formula, system, functional, remark, result
freestanding (001)-oriented monoclinic Hf0.5Zr0.5O2 (P21/c) thin film with a thickness of 6 cation layers, "alternating Hf and Zr planes, 4 H2O adsorbed per 27 Å² cell on each surface", HSE06 on r2SCAN+rVV10 geometries, not checked against measurements; some molecules are loosely bound and turn easily; sensitive to the arrangement of H, "absolute electrostatic potential energy difference between the vacuum regions on either side of the slab 0.17 eV; ionisation energy minus that of the adsorbate-free film (taken from the bulk valence band edge, mean of both sides) -0.87 eV"
a free-standing (10-10) film of 4 cation layers cut from hexagonal (P-3m1) La2O3, "indexed on a 3.9 × 3.9 × 6.1 Å cell, 2×1 cell, with 2 HF taken up on each face per 48 Å² cell", r2SCAN+rVV10, not checked against measurements; sensitive to the arrangement of H, absolute electrostatic potential energy difference between the vacuum regions on either side of the slab 0.01 eV
"t-HfO2 (101) slab in vacuum (P42/nmc, 8 cation layers)", "Miller indices referred to a 3.6 × 3.6 × 5.2 Å cell, 4 H2O adsorbed per 45 Å² surface cell on each side", PBEsol on r2SCAN+rVV10 geometries, not checked against measurements; it may have no barrier to the lower form; sensitive to the arrangement of H; only metastable, absolute electrostatic potential energy difference between the vacuum regions on either side of the slab 0.00 eV
free-standing (110) film of zinc blende GaN (F-43m) that is 10 cation layers thick, "3 HF adsorbed per side per 57 Å², (2×2) surface unit cell, indices of the 4.5 × 4.5 × 4.5 Å bulk cell", PBEsol on r2SCAN+rVV10 geometries, not checked against measurements; sensitive to the arrangement of H, absolute electrostatic potential energy difference between the vacuum regions on either side of the slab 0.01 eV
"freestanding (110) film of cubic-phase CeO2 (fluorite, space group Fm-3m) with a thickness of 8 cation layers", HCl coverage of 2 per 42 Å² on each side, r2SCAN on r2SCAN+rVV10 geometries, not checked against measurements; sensitive to the arrangement of H, absolute electrostatic potential energy difference between the vacuum regions on either side of the slab 0.19 eV